{"formula": "(100) orthorhombic NiSnSb surface", "sg": "Pmn2_1", "case": "10.3 Å thick", "xc": "DFT-r2SCAN", "D(E) averaged from about 0.2 eV below to about 0.2 eV above E_F [states/eV per atom]": 0.523}
{"formula": "monoclinic KH3Cu2P2O8F2", "sg": "C2/m", "case": "neutral O vacancy (V_O) (site 3 of 3), periodic cell with 36 atoms", "xc": "DFT-HSE06", "computed ε(lowest unoccupied) − ε(highest occupied) [eV]": 2.877, "net magnetic moment of the simulation cell (spin only) [Bohr magnetons]": 4, "maximum local spin moment [Bohr magnetons]": 0.816}
{"formula": "rhombohedral Al4Hf2ZrC6", "sg": "R-3m", "xc": "DFT-r2SCAN", "lattice parameter a [Å]": 3.321, "c-axis lattice parameter [Å]": 48.99}
{"formula": "(100) tetragonal MnCo4Ni4 surface", "sg": "I4/mmm", "case": "14.8 Å thick", "xc": "DFT-HSE06", "net magnetic moment μ [μ_B/atom]": 1.6}
{"formula": "YScGe2", "sg": "Pmc21", "case": "neutral Sc-on-Y antisite, 32-atom cell, from the pure elements", "xc": "DFT-PBEsol", "formation energy E_f [eV]": 0.1}
{"formula": "(110) cubic CaZnSn surface", "sg": "F-43m", "case": "4.7 Å thick", "xc": "DFT-PBEsol", "surface energy per unit area [J/m2]": 0.8}
{"formula": "BaPt4Al4", "case": "(101) film, about 8 Å thick (on the ordered crystal's own axes), with In for the outermost Al", "xc": "BEEF-vdW", "electron work function [eV]": 4.4}
{"formula": "(10-10) hexagonal Y3NiGa3Sn2 surface", "sg": "P-62m", "case": "12.4 Å thick", "xc": "DFT-PBEsol", "surface energy per unit area [J/m2]": 0.9}
{"formula": "(110) tetragonal Hf2TaNi surface", "sg": "P4/mmm", "case": "11.0 Å thick", "xc": "r2SCAN+rVV10", "surface energy per unit area [J/m2]": 2.3}
{"formula": "monoclinic In4Al4P6SbAs", "sg": "Cm", "xc": "PET-MAD-S 1.6 (machine-learned potential)", "polycrystalline shear modulus in the Voigt-Reuss-Hill approximation [GPa]": 32.83, "VRH-averaged elastic modulus E [GPa]": 84.45, "highest phonon frequency at q = 0 for the cell used in the calculation [1/cm]": 442.9, "energy of mixing ΔE_mix (reference states: In2Al2P3Sb and In2Al2P3As, both in space group R3m) [meV per atom]": 4.783, "Poisson's ratio (Voigt–Reuss–Hill average)": 0.286, "hardness (Vickers, empirical estimate) [GPa]": 4.957}
{"formula": "trigonal CaY3Pt8", "sg": "P3m1", "case": "substitutional Ir impurity at the Pt site (Ir_Pt) (site 2 of 4), 1/24 substitution", "xc": "OFR2", "remark": "doubtful: it includes the strain energy of another functional's geometry", "substitution energy E_sub [eV]": 0.6}
{"formula": "Rb3KZn2Ge2", "sg": "Pm", "case": "Cs substituting for Rb (site 3 of 3), 1 in 12", "xc": "GW (G0W0 from r2SCAN)", "computed largest energy gap near the Fermi level [eV]": 0.992, "computed ε(lowest unoccupied) − ε(highest occupied) [eV]": 0.992}
{"formula": "monoclinic Ca2AuGe2", "sg": "C2/m", "xc": "DFT-PBEsol", "remark": "without LO-TO splitting", "maximum zone-center phonon frequency (no LO-TO splitting) [1/cm]": 227}
{"formula": "Ni7PtSi4", "sg": "I-42m", "xc": "HSEsol", "D(E) averaged from about 0.4 eV below to about 0.4 eV above E_F [states/eV per atom]": 0.293, "energy of mixing ΔE_mix (reference states: Pt2Si and Ni2Si, both in space group I4/mmm) [meV per atom]": -5.808}
{"formula": "tetragonal LaRhGa5", "sg": "P4/mmm", "case": "substitutional Zn impurity at the Ga site (Zn_Ga) (12-fold site), 1/20 substitution", "xc": "PBEsol+DMFT", "largest lasting magnetic moment of any d shell in the paramagnetic regime [Bohr magnetons]": 0.055, "largest instantaneous d-electron local moment [Bohr magnetons]": 1.167}
{"formula": "CaLaPd4Ge2", "sg": "P-6m2", "case": "Sn substituting for Ge, 1 in 8", "xc": "DFT-PBEsol", "substitution energy E_sub [eV]": 0.0}